DFT results

Within PBE0, corundum-type Mg4Ta2O9 is found to have an ion-clamped dielectric constant of 3.45.
Within hybrid DFT (HSE06), barium manganite (space group P63mc) is found to have a spin magnetic moment μS on the manganese atom of 2.55 μB. Experimentally, BaMnO3 (hexagonal, P63/mmc) has an ordered moment of 3 μB (for Mn, 1.8 K).